Simulation summary

a learned potential run on rhombohedral Hf3Sb2N2 (R-3m) finished: ΔE from this crystal to the lowest-energy alternative found by structure search (both optimized with a machine-learned interatomic potential) = -16 meV per atom